Simulation summary

- Al3Sc4N7 in R-3m, No. 166, -1% biaxial strain in the (0001) plane: DFT-PBEsol directional harmonic mean hole mass ⟨1/mh*⟩⁻¹ 0.439 mₑ, strain-induced change in total energy 3.648 meV per atom, mean in-plane normal stress in the tension-positive convention -5.736 GPa
- AlBN2 in P-6m2: DFT-HSE06 theoretical band gap 3.63 eV
- ScBN2 in Cm, No. 8: PW91 (remark: doubtful: it includes the strain energy of another functional's geometry) ΔHf -1.05 eV per atom
- bcc Ta: PET-MAD-S 1.6 (machine-learned potential) Hill shear modulus 35.75 GPa, Young's modulus (Voigt–Reuss–Hill average) 98.62 GPa, elastic stiffness constant C11 166.5 GPa, elastic stiffness constant C12 121.1 GPa, elastic stiffness constant C44 48.48 GPa, isotropic Poisson ratio (VRH) 0.379; vs observed: shear modulus 68.6 GPa (bcc), Young's modulus 186.33 GPa (bcc), C11 264 GPa (bcc, single crystal), C12 154.46 GPa (cubic, single crystal, 298 K), C44 82.6 GPa (cubic, single crystal, 298 K), Poisson's ratio 0.35 (annealed)